Calculated properties

Al8Co4Cu3Ir [Pmm2, #25], Pd dopant on a Cu site (next to 8 Al, 5 Cu and 1 Ir), 1/6 substitution; PBEsol; density of states within about 0.4 eV of the Fermi level 0.395 states/eV per atom; spin polarisation near the Fermi level 3.90 %; largest spin moment on one atom 0.268 μB
Mo2O3 [R-3c, #167]; HSE06; density of states within about 0.4 eV of the Fermi level 0.113 states/eV per atom
Cu2Ga2HfNi2Ti [P-4m2, #115]; r²SCAN; density of states within about 0.4 eV of the Fermi level 0.420 states/eV per atom
Al9NbTi2 [I4/mmm, #139]; PBEsol (remark: doubtful: it relaxed to a cell whose proportions differ from the given one's by over 8%); density of states within about 0.4 eV of the Fermi level 0.358 states/eV per atom
CoPdZn6 [P4/mmm, #123], Pt dopant on a Pd site, 1/4 substitution; r²SCAN; density of states within about 0.4 eV of the Fermi level 0.337 states/eV per atom; spin polarisation near the Fermi level -19.64 %; net spin moment of the cell 5.829 μB; largest spin moment on one atom 1.526 μB
Hf5Te8 [C2/m, #12]; rev-vdW-DF2; density of states within about 0.4 eV of the Fermi level 0.486 states/eV per atom
C2HfZr [P-3m1, #164], neutral vacancy on the C sublattice (next to 6 Zr), 36-atom supercell; PBEsol; density of states within about 0.4 eV of the Fermi level 0.177 states/eV per atom
Sc4ZrCu [P4/mmm], neutral Sc-on-Cu antisite, 24-atom cell; r²SCAN; density of states within about 0.4 eV of the Fermi level 1.385 states/eV per atom
Cu4La3Zn7 [C2/m, #12], neutral vacancy on the Cu sublattice (9-fold site), 28-atom supercell; WC; density of states within about 0.4 eV of the Fermi level 0.598 states/eV per atom
Al2Ir2NiZnZr3 [Cm, #8], Ti dopant on a Zr site (site 1 of 2), 1/9 substitution; r²SCAN+SOC; density of states within about 0.4 eV of the Fermi level 0.540 states/eV per atom
NNi2O3Pr2 [Fmmm, #69]; PBEsol; density of states within about 0.4 eV of the Fermi level 1.667 states/eV per atom; spin polarisation near the Fermi level 79.62 %; largest spin moment on one atom 1.696 μB
AsCaCu [P-6m2, #187], neutral vacancy on the As sublattice, 24-atom supercell; r²SCAN+D3(BJ); density of states within about 0.4 eV of the Fermi level 0.271 states/eV per atom
CN3Nb3Ti [Pm-3m, #221], Si dopant on a C site, 1/4 substitution; PBEsol; density of states within about 0.4 eV of the Fermi level 0.441 states/eV per atom
Ca2GeRhSn [C2/m, #12]; r²SCAN; density of states within about 0.4 eV of the Fermi level 0.419 states/eV per atom
AlC2Zr3 MAX phase [P6_3/mmc, #194], S dopant on a C site, 1/12 substitution; TM; density of states within about 0.4 eV of the Fermi level 0.311 states/eV per atom
Co8NbTa2W [P3m1, #156]; PBEsol; density of states within about 0.4 eV of the Fermi level 1.467 states/eV per atom; largest spin moment on one atom 0.000 μB
HfNb2Sn2Zr [I4mm, #107], neutral Nb-on-Sn antisite (next to 1 Hf, 4 Nb and 4 Zr), 30-atom supercell; HSE06; density of states within about 0.4 eV of the Fermi level 0.488 states/eV per atom
Mn3SiTi2 [P6_3/mmc, #194]; BLYP; density of states within about 0.4 eV of the Fermi level 1.148 states/eV per atom
HfNbTaTiC4 [P-1]; LDA; density of states within about 0.4 eV of the Fermi level 0.297 states/eV per atom
TeY5 [P4/mmm, #123], P dopant on a Te site, 1/4 substitution; r²SCAN+D3(BJ)-ATM; density of states within about 0.4 eV of the Fermi level 1.292 states/eV per atom
Hf3Zr2Ge3 [P63/mcm]; HSE12; density of states within about 0.4 eV of the Fermi level 0.338 states/eV per atom
C3HfTa2V [R3m, #160], neutral vacancy on the C sublattice (next to 6 Ta), 28-atom supercell; LDA; density of states within about 0.4 eV of the Fermi level 0.561 states/eV per atom
AuCu3Li16 [I4/m, #87]; HSE06; density of states within about 0.4 eV of the Fermi level 0.327 states/eV per atom
TiW6 [R-3m, #166], Sc dopant on a Ti site, 1/4 substitution; PBEsol; density of states within about 0.4 eV of the Fermi level 0.499 states/eV per atom